{"compound": "a-InZnO (In:Zn = 1:3)", "system": "O atom (bonded to 2 In and 2 Zn; 3.15 Å from the defect) at an O vacancy (charge 0; the missing O was bonded to 3 In and 1 Zn; nearest metals In at 1.8 Å, In at 2.0 Å, Zn at 2.5 Å, In at 2.7 Å and In at 3.5 Å)", "method": "LAK on r2SCAN geometries", "remark": "such values missed their lab check; a learned potential made the glass; it may ionize in a larger cell", "quadrupole coupling C_Q of ¹⁷O [MHz]": 2.45}
{"compound": "surface reaction (CH₃)₂NNH₂(ads) → N(CH₃)₂(ads) + NH₂(ads) on CH₃-covered Ru(0001) (5.9 CH₃ per nm²)", "system": "simulation cell of 1.02 nm² in the surface plane", "method": "optB88-vdW//rev-vdW-DF2", "remark": "the same calculation in rev-vdW-DF2 missed its lab check on clean surfaces' barriers", "activation barrier from the adsorbed reactant [eV]": 0.42, "energy of the transition state less that on the clean surface, both relative to the gas [eV]": 0.79}